Calculated properties

crystal	space group	system	functional	remark	m_loc(Ir), q = +2, PAW-sphere projection [Bohr magnetons]	m_loc(Ir), q = +1, PAW-sphere projection [Bohr magnetons]	m_loc(Ir), q = 0, PAW-sphere projection [Bohr magnetons]
cubic SrTiO3	Pm-3m	Ir on Ti's site	r2SCAN	the spin is unsure	1.50	1.10	0.61
tetragonal perovskite BaTiO3	-	Ir substitutional on Ti (Ir_{Ti})	r2SCAN	the perfect host is probably unstable at 0 K; the spin is unsure	1.47	1.07	0.59